Simulation summary

Fm-3m Al(111) on P4/mmm TaRu(101) was studied in r2SCAN+rVV10, where its work of separation (WoS) equals 3.62 J m-2, its minimum distance across the interface d$_{min}$ equals 2.45 Å and its work function of Al minus that of TaRu equals -0.558 eV.

Within r2SCAN+rVV10 with HSE06 band edges, a hexagonal NbSi$_{2}$ (10$\bar{1}$0) contact on tetragonal CaHCl (001) (remark: this method failed a lab check: a barrier's change between two metals on one substrate) is found to have an electron barrier height of 1.17 eV and a hole barrier height of 3.75 eV.

Fm-3m Au(111) on Pm-3m K3OI(100) was studied in r2SCAN+rVV10 with HSE06 band edges (remark: this method failed a lab check: a barrier's change between two metals on one substrate), where its electron barrier height equals 1.18 eV and its hole barrier height equals 1.18 eV.

Within r2SCAN+rVV10, MAX-phase Ti$_{2}$AlN (0001) on a tetragonal ZnSiAs$_{2}$ (110) substrate, lattice match 2 is found to have a minimum distance across the interface d$_{min}$ of 2.43 Å and an interfacial dipole of 0.380 eV.

Within r2SCAN+rVV10, Fm-3m HoAs(100) on P-4m2 InGaP2(001) [zincblende (100)] (remark: this method failed a lab check: work of separation) is found to have a work of separation (WoS) of 1.26 J m-2.

cubic Mg$_{2}$Ge (110) deposited on cubic CdSe (110) was studied in r2SCAN+rVV10 with HSE06 band edges, where its valence band step from CdSe to Mg$_{2}$Ge equals 1.83 eV and its conduction band step from CdSe to Mg$_{2}$Ge equals 0.865 eV.

Within r2SCAN+rVV10 with HSE06 band edges, a cubic TiN (100) contact on cubic BaSnO$_{3}$ (100) (remark: this method failed a lab check: a barrier's change between two metals on one substrate) is found to have an electron barrier height of -1.22 eV and a hole barrier height of 3.80 eV.

cubic HfW$_{2}$ (110) on a fcc Cu (110) substrate, lattice match 3 was studied in r2SCAN+rVV10, where its work of separation (WoS) equals 4.21 J m-2, its minimum distance across the interface d$_{min}$ equals 2.42 Å and its work function of HfW$_{2}$ minus that of Cu equals -0.823 eV.

rocksalt CaO (No. 225) (partner: Mg(0001), face: (1 0 0)) was studied in a learned potential, on a structure that it relaxed and DFT didn't, where its W$_{ad}$ on Mg(0001) (MLIP energies and geometry, not DFT-relaxed) equals 0.49 J m-2.

monolayer phosphorene on Bi(0001) was studied in r2SCAN+rVV10, where its W$_{ad}$ (unrelaxed) equals 0.355 J m-2, its monolayer–substrate separation equals 3.24 Å, its work function Φ of the contact equals 4.13 eV and its vacuum level shift on adding the 2D layer equals 0.369 eV.

fcc Cu (110) on a rhombohedral ZnPtF$_{6}$ (01$\bar{1}$2) substrate was studied in r2SCAN+rVV10 (remark: this method failed a lab check: work of separation), where its work of separation (WoS) equals 1.39 J m-2.

Within r²SCAN, cubic Fe$_{13}$Ge$_{3}$ (No. 221) is found to have a magnetic moment of 2.1 μB per atom.

Im-3 IrAs3(100) on F-43m InP(100), fit 2 was studied in r2SCAN+rVV10, where its work of separation (WoS) equals 2.12 J m-2, its minimum distance across the interface d$_{min}$ equals 2.30 Å and its interfacial dipole equals 0.661 eV.

I-42m Ag2ZnSnS4(001) on Pnma NaMgF3(010) was studied in r2SCAN+rVV10 with HSE06 band edges, where its valence band step from NaMgF$_{3}$ to Ag$_{2}$ZnSnS$_{4}$ equals 4.33 eV and its conduction band step from NaMgF$_{3}$ to Ag$_{2}$ZnSnS$_{4}$ equals -3.95 eV.

Within r2SCAN+rVV10, orthorhombic W$_{2}$C (111) on an orthorhombic RbO (011) substrate is found to have a minimum distance across the interface d$_{min}$ of 1.77 Å and an interfacial dipole of 2.52 eV.

Within r2SCAN+rVV10, tetragonal Cu$_{2}$HgGeS$_{4}$ (001) on a cubic GaP (110) substrate, lattice match 2 is found to have a work of separation (WoS) of 0.514 J m-2, a minimum distance across the interface d$_{min}$ of 2.24 Å and an interfacial dipole of 0.576 eV.

phosphorene monolayer contacted by Pt$_{3}$Sn (111) was studied in r2SCAN+rVV10 with HSE06 band edges (remark: the sheet didn't stay whole; this method failed a lab check: a barrier's change between two contacts, against spectra), where its electron barrier height equals 0.460 eV and its hole barrier height equals 1.06 eV.

orthorhombic YRh$_{3}$Si$_{2}$ (No. 74) was studied in r²SCAN, where its magnetic moment equals 0.0 μB per atom.

Within r2SCAN+rVV10, rhombohedral CaMgC$_{2}$O$_{6}$ (21$\bar{3}$4) on an orthorhombic InS (010) substrate is found to have a work of separation (WoS) of 0.681 J m-2, a minimum distance across the interface d$_{min}$ of 2.17 Å and an interfacial dipole of -0.322 eV.

the β-Al$_{0.75}$In$_{0.25}$GaO$_{3}$/β-Ga$_{2}$O$_{3}$ interface, strained to β-Al$_{0.25}$Ga$_{1.75}$O$_{3}$ ($\bar{2}$01) was studied in a dielectric-dependent hybrid + spin-orbit coupling, where its conduction band step from β-Al$_{0.75}$In$_{0.25}$GaO$_{3}$ to β-Ga$_{2}$O$_{3}$ equals -0.518 eV, its computed bandgap of β-Al$_{0.75}$In$_{0.25}$GaO$_{3}$ equals 5.57 eV and its computed bandgap of β-Ga$_{2}$O$_{3}$ equals 5.12 eV.

Fm-3m La(111) on Pm-3m MgAu(110) was studied in r2SCAN+rVV10, where its work of separation (WoS) equals 2.12 J m-2, its minimum distance across the interface d$_{min}$ equals 3.08 Å and its work function of La minus that of MgAu equals -0.785 eV.

Within r²SCAN, tetragonal La$_{8}$GeP$_{5}$ (No. 82) (remark: the crystal is unstable) is found to have an exothermicity of the reaction with Mg(s) of 1.08 eV per Mg atom.

Within r2SCAN+rVV10 with HSE06 band edges, P63/mmc Tc(0001) on Pnma Li3PO4(100) (remark: this method failed a lab check: a barrier's change between two metals on one substrate) is found to have an electron barrier height of 3.58 eV and a hole barrier height of 4.38 eV.

Within r2SCAN+rVV10 with HSE06 band edges, orthorhombic RbO (011) deposited on tetragonal AgYTe$_{2}$ (100) is found to have a valence band step from AgYTe$_{2}$ to RbO of 0.519 eV and a conduction band step from AgYTe$_{2}$ to RbO of 2.58 eV.

the Al$_{0.8125}$Ga$_{0.1875}$As$_{0.4375}$P$_{0.5625}$/AlAs$_{0.5}$P$_{0.5}$ interface, strained to AlAs$_{0.5}$P$_{0.5}$ (001) was studied in HSE06 + spin-orbit coupling, where its conduction band step from Al$_{0.8125}$Ga$_{0.1875}$As$_{0.4375}$P$_{0.5625}$ to AlAs$_{0.5}$P$_{0.5}$ equals -0.0655 eV, its valence band step from AlAs$_{0.5}$P$_{0.5}$ to Al$_{0.8125}$Ga$_{0.1875}$As$_{0.4375}$P$_{0.5625}$ equals 0.0816 eV, its computed bandgap of Al$_{0.8125}$Ga$_{0.1875}$As$_{0.4375}$P$_{0.5625}$ equals 2.04 eV and its computed bandgap of AlAs$_{0.5}$P$_{0.5}$ equals 2.06 eV.

the MgCl$_{2}$/HgI$_{2}$ vdW heterojunction was studied in r2SCAN+rVV10 with HSE06 band edges, where its conduction band step from HgI$_{2}$ to MgCl$_{2}$ equals 2.15 eV.

Within r2SCAN+rVV10 with HSE06 band edges, Pm-3m MgPd(100) on I4/mmm Sr3Ti2O7(001) (remark: this method failed a lab check: a barrier's change between two metals on one substrate) is found to have an electron barrier height of 1.00 eV and a hole barrier height of 2.45 eV.

GaN with an a-Ti$_{0.7}$La$_{0.3}$O$_{1.85}$ overlayer was studied in r2SCAN with hybrid band edges (remark: a learned potential made the glass; this method failed a lab check: barrier for electrons), where its conduction band offset (Ti$_{0.7}$La$_{0.3}$O$_{1.85}$ minus GaN) equals 1.02 eV.

F-43m NbRuSb(110) on Fm-3m CdF2(110) was studied in r2SCAN+rVV10 with HSE06 band edges, where its valence band step from CdF$_{2}$ to NbRuSb equals 4.60 eV and its conduction band step from CdF$_{2}$ to NbRuSb equals 0.369 eV.

Re(0001) on SrF2(111) (fluorite structure) was studied in r2SCAN+rVV10 with HSE06 band edges, where its electron barrier height equals 3.53 eV.

MAX-phase Ti$_{2}$AlN (0001) on a cubic BaO (100) substrate was studied in r2SCAN+rVV10, where its minimum distance across the interface d$_{min}$ equals 2.01 Å and its interfacial dipole equals 2.95 eV.

Within r2SCAN+rVV10, tetragonal TaO$_{2}$ (100) on a trigonal BaMg$_{2}$P$_{2}$ (0001) substrate (remark: this method failed a lab check: work of separation) is found to have a work of separation (WoS) of 0.823 J m-2.